crystal	space group	case	functional	remark	IP [eV]
NbYO₄ (010) surface	P2/c	film thickness 10.8 Å	r2SCAN	-	7.33
Al₂InP₂As	-	(100) surface slab, ≈8-Å-thick layer, indices in the ordered crystal's lattice basis	sX-LDA	-	5.83
Zn₂CdSe₃ (101̄0) surface	P31m	film thickness 18.4 Å	r2SCAN	-	5.87
4H-SiC (101̄0) surface	P6₃mc	5.3 Å slab, dangling bonds saturated with H	PBEsol	-	5.08
AuKBr₃ (100) surface	C2/m	film thickness 5.4 Å	HISS	-	6.37
Ga₄NP₂As (112̄0) surface	P3m1	film thickness 7.4 Å	HSE06	-	5.65
ordered CdS₀.₅Se₀.₅ (110) surface	I4₁/amd	film thickness 3.9 Å	LDA	-	5.47
Ti₂HfSiO₈ (100) surface	Cmm2	film thickness 9.6 Å	HISS+SOC	-	9.11
baddeleyite-type TaNO (110) surface	-	film thickness 10.5 Å	HSE06	-	5.99
IrKS₂ (112̄0) surface	P3̄m1	film thickness 14.7 Å	optB88-vdW	-	3.53
Pb4SSeTe2	Cm	(010) surface, 6.6 Å film	PBEsol	-	4.57
NiF₃ (112̄0) surface	R3̄	film thickness 12.0 Å	HISS	-	11.14
HfGeN₂O (010) surface	Cc	film thickness 9.3 Å	r2SCAN	doubtful: the cells may differ in a second way, such as a distortion that only some of them made, so their differences needn't come from the stated change	4.62
Cd2HgSeTe2	Cmc21	(010) surface, 7.8 Å film	HSE06	-	5.80
BaMoO4	P21/m	(100) surface, 13.8 Å film	BLYP	-	5.55
NbK₃O₂S₂ (110) surface	Fmm2	film thickness 10.3 Å	HSE06	-	6.02
Bi₂O₂ClBr	P4mm	ultrathin sheet, layer count 1	HSE06@PBE	doubtful	7.98
ZrS₂I₂	-	substitutional selenium on the iodine site in a sheet, 1 of 12 replaced	HSE12	-	6.89
SnMgO₂	Pmm2	ultrathin sheet, 2 layers thick	r2SCAN	doubtful	3.85
Sr₂SbBr (101) surface	I4₁/amd	film thickness 11.6 Å	mTASK	-	2.54
orthorhombic TlBr	-	ultrathin sheet, 2 layers thick	r2SCAN+rVV10	-	5.44
CuScOS (100) surface	P4/nmm	film thickness 10.8 Å	PBEsol	doubtful: the cells may differ in a second way, such as a distortion that only some of them made, so their differences needn't come from the stated change	4.26
PdCsCl₃ (110) surface	Ibam	film thickness 8.3 Å	r2SCAN	-	5.88
CuPdBiSe3	P212121	(001) surface, 13.3 Å film	r2SCAN	-	5.22